Simulation summary

[HSE06 on r2SCAN geometries] melt-quenched amorphous InGaZnO4 (quench rate 270 K/ps), O atom (bonded to 1 In, 1 Ga and 2 Zn; 2.50 Å from the defect) at interstitial H (charge -1; as H on metal; nearest metals In at 1.8 Å, Zn at 2.1 Å, In at 2.8 Å, Ga at 3.1 Å and Zn at 3.3 Å) (remark: such values missed their lab check; a learned potential made the glass; usually not the lowest form at this charge; includes a lasting rearrangement of the glass): quadrupole coupling C_Q of ¹⁷O = -3.73 MHz